Simulation summary

Task: estimate the rev-vdW-DF2//r2SCAN+rVV10 result for the reaction SiH3CH3(g) → SiH2CH3* + H* (dissociative adsorption) at the two atoms of one dimer (bare Si and bare Si) on bare Si₀.₂₅Ge₀.₇₅(001)-2×1 surface (2.51 nm² cell) (remark: r2SCAN+rVV10 missed its lab check on barriers; one random arrangement of the alloy).
Answer: activation barrier relative to the adsorbed state 0.36 eV, transition-state energy relative to the separated reactants -0.09 eV, reverse activation barrier E_a(rev) 1.89 eV and overall reaction barrier, maximum energy rise from any state to a subsequent state 0.36 eV

Task: estimate the RPBE//r2SCAN+rVV10 result for the reaction RuCp2 → C10H9Ru* + H* (dissociative adsorption) on Ru(0001), with a quarter layer of O in hcp hollows (2×2) (1.01 nm² cell) (remark: r2SCAN+rVV10 missed its lab check on barriers).
Answer: activation barrier relative to the adsorbed state 0.61 eV, transition-state energy relative to the separated reactants 1.13 eV, reverse activation barrier E_a(rev) 0.11 eV and overall reaction barrier, maximum energy rise from any state to a subsequent state 1.13 eV

Task: estimate the RPBE//r2SCAN+rVV10 result for the etch step (*Ge)(*GeH)2GeH + H2O(g) + NH3(g) → (*Ge)(*GeH)2Ge(OH) + H2(g) + NH3(g) (H2O replacing H, with NH3 as the proton's relay) on Ge(110) surface with each topmost Ge atom bonded to one H atom (1.36 nm² cell) (remark: r2SCAN+rVV10 missed its lab check on barriers).
Answer: activation barrier relative to the adsorbed reactants 1.82 eV, transition-state energy relative to the separated reactants 1.66 eV and reverse activation energy relative to the adsorbed products 1.56 eV

Q: What does HSE06-D3(BJ)//r2SCAN+rVV10 with a ωB97M-V cluster correction give for the etch step (*O)Si(OH)3 + HF(g) → *OH + SiF(OH)3(g) (HF breaking the last Si-O back bond; once the site has reacted with 2 H2O) on a-SiO₂ with 4.1 surface OH sites per nm² (at the Si that starts bonded to O at 1.61, O at 1.61, O at 1.63 and O at 1.65 Å, whose 1.63 Å bond breaks, 1.45 nm² cell) (remark: r2SCAN+rVV10 missed its lab check on barriers; one patch of a glass that a learned potential made; one site of one small amorphous model; the surface is metastable, as it has a lower form)?
A: The activation barrier relative to the adsorbed reactants is 1.54 eV, the transition-state energy relative to the separated reactants is 0.91 eV and the reverse activation energy relative to the adsorbed products is 1.66 eV.

Task: estimate the RPBE//r2SCAN+rVV10 result for the reaction PH3(g) → PH2* + H* (dissociative adsorption) at the two atoms of one dimer (bare Si and bare Si) on clean Si(001)-(2×1) with a single subsurface As dopant atom just under the site (2.36 nm² cell) (remark: r2SCAN+rVV10 missed its lab check on barriers).
Answer: activation barrier relative to the adsorbed state 0.73 eV and transition-state energy relative to the separated reactants 0.08 eV

Q: What does HSE06-D3(BJ)//r2SCAN+rVV10 give for the reaction HexSH → C6H13S* + H* (by S-H scission, opening one of the surface's Si-N bonds; HexSH = hexanethiol) on amorphous Si3N4 with 4.3 NH2 and 4.3 NH per nm² (1.16 nm² cell) (remark: r2SCAN+rVV10 missed its lab check on barriers; its edge-sharing tetrahedra may be unusually reactive; one patch of a glass that a learned potential made; the slab has a lower form)?
A: The activation energy from the adsorbed state is 0.74 eV and the transition-state energy relative to the separated reactants is -0.28 eV.

Q: What does RPBE//r2SCAN+rVV10 give for the etch step *RhF + *F → RhF2(g) (the Rh is an adatom, and takes F from the terrace) on Rh(111) with 9.1×10¹⁴ F/cm² on its terrace (0.99 nm² cell) (remark: not checked against measurements; another form of the site takes a further ligand with no barrier; its electronic state is in doubt; r2SCAN+rVV10's magnetism here may be an artefact)?
A: The activation barrier is -0.03 eV and the reverse activation energy from the adsorbed products is 0.75 eV.

Task: estimate the HSE06-D3(BJ)//r2SCAN+rVV10 result for the reaction GeH4(g) → GeH3* + H* (dissociative adsorption; GeH3 goes to the C atom and H to the Si atom) at an atom of a step's edge and a top atom bonded to it (bare C and bare Si) on H-precovered 4H-SiC(0001) surface with bilayer steps, bare only where the reaction needs open sites (2.62 nm² cell) (remark: r2SCAN+rVV10 missed its lab check on barriers).
Answer: activation barrier relative to the adsorbed state 0.23 eV, transition-state energy relative to the separated reactants -0.37 eV and reverse activation barrier E_a(rev) 2.33 eV

Q: What does RPBE//r2SCAN+rVV10 give for the reaction C2H5S* → C2H5* + S* at a full inhibitor layer of ethanethiol (bound by EtSH → C2H5S* + ½ H2; 6.1 per nm²) on bare W(110) (1.48 nm² cell) (remark: r2SCAN+rVV10 missed its lab check on layers' densities and losses; other bonds change too)?
A: The activation energy is 0.83 eV.

Q: What does HSE06-D3(BJ)//r2SCAN+rVV10 give for the ligand transfer F* + SiCl2(CH3)2 → Cl* + SiFCl(CH3)2, which hands Cl to a top La atom (originally bonded to 9 F) on LaF₃ (0001) surface (1.33 nm² cell) (remark: r2SCAN+rVV10 missed its lab check on barriers; other bonds change too)?
A: The activation barrier relative to the adsorbed state is 0.65 eV, the transition-state energy relative to the separated reactants is -0.13 eV, the reverse activation energy from the adsorbed products is 1.34 eV and the overall activation energy with desorption included, taken as the largest climb from any state to a later one is 0.86 eV.

Q: What does r2SCAN+rVV10 give for the reaction MoO2Cl2 → MoO2Cl* + Cl* (dissociative adsorption) on clean nickel (111) surface (0.83 nm² cell) (remark: this method missed its lab check on barriers; no saddle was found; the barrier from the intact adsorbed state is unknown)?
A: The activation energy relative to the initial point of the path is 0.00 eV.

Task: estimate the rev-vdW-DF2//r2SCAN+rVV10 result for the etch step *MoOF2 + *F → MoOF3(g) (the Mo is an adatom, and takes F from the terrace) on Mo(110) with 3.6×10¹⁴ F/cm² on its terrace (1.12 nm² cell) (remark: not checked against measurements).
Answer: activation barrier 0.42 eV

Task: estimate the RPBE//r2SCAN+rVV10 result for the etch step (*NH)(*O)SiF2 + HF(g) + H2O(g) → (*O)SiF3···*NH2 + H2O(g) (HF adding across the Si-N back bond, with H2O as the proton's relay; once the site has reacted with 1 HF) on amorphous Si2N2O with 1.7 NH2, 3.4 OH and 3.4 NH per nm² (at the Si that starts bonded to F at 1.58, F at 1.60, O at 1.62 and N at 1.68 Å, 1.18 nm² cell) (remark: r2SCAN+rVV10 missed its lab check on barriers; a lower path may exist; its edge-sharing tetrahedra may be unusually reactive; one patch of a glass that a learned potential made; one site of one small amorphous model; the surface is metastable, as it has a lower form).
Answer: activation barrier relative to the adsorbed reactants 1.48 eV and transition-state energy relative to the separated reactants 0.94 eV

Task: estimate the HSE06-D3(BJ)//r2SCAN+rVV10 result for the reaction PH3(g) → PH2* + H* (dissociative adsorption; PH2 goes to the Si atom and H to the Ge atom) at neighbouring atoms of two dimers in one row (bare Si and bare Ge) on clean Si(001)-2×1 (2.36 nm² cell) (remark: r2SCAN+rVV10 missed its lab check on barriers; a state with two lone dangling bonds may have a lower, spin-polarized form).
Answer: activation barrier relative to the adsorbed state 0.71 eV, transition-state energy relative to the separated reactants -0.69 eV and reverse activation barrier E_a(rev) 1.13 eV

Task: estimate the RPBE//r2SCAN+rVV10 result for the reaction MoO2Cl* → MoO2* + Cl* (further dissociation; following MoO2Cl2 → MoO2Cl* + Cl*; the grafted Mo is bonded to three Ir of the surface) on clean iridium (111) surface (1.02 nm² cell) (remark: not checked against measurements).
Answer: activation barrier 0.68 eV and reverse activation barrier E_a(rev) 0.10 eV

Q: What does optB88-vdW//r2SCAN+rVV10 give for the reaction O-H* + Mo(C6H6)2 → O-Mo(C6H6)(C6H6·H)* on hydroxylated m-ZrO₂(1̄11) surface (4.5 bridging OH/nm²) (1.33 nm² cell) (remark: r2SCAN+rVV10 missed its lab check on barriers; a lower path may exist; from a constrained structure, not a true saddle)?
A: The activation energy from the adsorbed state is 2.66 eV.

Q: What does RPBE//r2SCAN+rVV10 give for the reaction hexyne → C6H9* + H* (by C-H scission; hexyne = 3-hexyne) on clean TiSi₂(001) with the C54 structure (1.57 nm² cell) (remark: r2SCAN+rVV10 missed its lab check on barriers; the adsorbed molecule has a nearly broken bond; the slab has a lower form)?
A: The activation energy from the adsorbed state is 0.67 eV.

Task: estimate the HSE06-D3(BJ)//r2SCAN+rVV10 result for the etch step (*O)(*Si)(*SiH)SiF + HF(g) + H2O(g) → (*O)(*Si)SiF2 + *SiH2 + H2O(g) (HF breaking the Si-Si dimer bond, with H2O as the proton's relay; O inserted in one of its back bonds) on mono-H-terminated Si(100)-(2×1) (one H bonded to each dimer atom) (1.18 nm² cell) (remark: r2SCAN+rVV10 missed its lab check on barriers).
Answer: activation barrier relative to the adsorbed state 1.09 eV, transition-state energy relative to the separated reactants 0.28 eV and reverse activation energy from the adsorbed products 2.22 eV

Q: What does RPBE//r2SCAN+rVV10 give for the reaction Si2H6(g) → SiH3* + SiH3* (dissociative adsorption; SiH3 goes to the Si atom and SiH3 to the Ge atom) at the two atoms of one dimer (bare Si and bare Ge) on pseudomorphic Si₀.₇₅Ge₀.₂₅(001)-2×1 on the Si lattice (−1.0% strain), with co-adsorbed H on sites surrounding the reaction site (2.36 nm² cell) (remark: r2SCAN+rVV10 missed its lab check on barriers; one random arrangement of the alloy)?
A: The activation barrier relative to the adsorbed state is 0.74 eV, the transition-state energy relative to the separated reactants is 0.89 eV, the reverse activation barrier E_a(rev) is 2.40 eV and the overall reaction barrier, maximum energy rise from any state to a subsequent state is 0.89 eV.

Task: estimate the r2SCAN+rVV10 result for the reaction Ru(tmm)(CO)3 → Ru(tmm)(CO)2* + CO* (with further changes of bonds; Ru(tmm)(CO)3 = tricarbonyl(trimethylenemethane)ruthenium) on bare Pnma-NiSi(010) (b < a, c) (1.13 nm² cell) (remark: this method missed its lab check on barriers; a lower, reacted state exists; the adsorbed molecule has a nearly broken bond; the slab has a lower form).
Answer: activation energy from the adsorbed state 0.51 eV

Task: estimate the r2SCAN+rVV10 result for the ligand transfer Cl* + Hacac → acac* + HCl, which hands acac to a top Mg atom (originally bonded to 5 Cl) on MgCl₂ (101̄4) surface (1.56 nm² cell) (remark: this method missed its lab check on barriers; a higher saddle may lie on the way; a lower path may exist; the saddle may be that of another motion).
Answer: activation barrier relative to the adsorbed state 1.63 eV, transition-state energy relative to the separated reactants 0.33 eV and reverse activation energy from the adsorbed products 0.14 eV

Task: estimate the rev-vdW-DF2//r2SCAN+rVV10 result for the etch step *TiF3 + *F → TiF4(g) (the Ti is an adatom, and takes F from the terrace) on Ti(0001) with 0.8×10¹⁴ F/cm² on its terrace (1.19 nm² cell) (remark: not checked against measurements; a higher saddle may lie on the way; its electronic state is in doubt; r2SCAN+rVV10's magnetism here may be an artefact).
Answer: activation barrier 0.64 eV, reverse activation energy from the adsorbed products 0.16 eV and overall activation energy with desorption included, taken as the largest climb from any state to a later one 4.09 eV

Q: What does ωB97M-V//r2SCAN+rVV10 give for the reaction O-H* + Hf(OMe)4 → O-Hf(OMe)3* + MeOH (first ligand exchange) on hydroxylated (0001) surface of α-Al₂O₃ with a bridging OH density of 15.3 nm⁻² (1.37 nm² cell) (remark: r2SCAN+rVV10 missed its lab check on barriers)?
A: The activation barrier relative to the adsorbed state is 0.36 eV, the transition-state energy relative to the separated reactants is -1.62 eV, the reverse activation energy from the adsorbed products is 0.73 eV and the overall reaction barrier, maximum energy rise from any state to a subsequent state, including product desorption is 0.76 eV.

Q: What does ωB97M-V//r2SCAN+rVV10 give for the etch step *Ni + *OH + HCl(g) → *Ni-Cl + H2O(g) (HCl turning OH into H2O; once the site has reacted with 1 HCl) on (100)-oriented NiO with a clean surface (1.38 nm² cell) (remark: not checked against measurements; a barrierless path may exist; no Hubbard U)?
A: The activation barrier relative to the adsorbed state is 0.93 eV, the transition-state energy relative to the separated reactants is 0.37 eV and the reverse activation energy from the adsorbed products is 0.08 eV.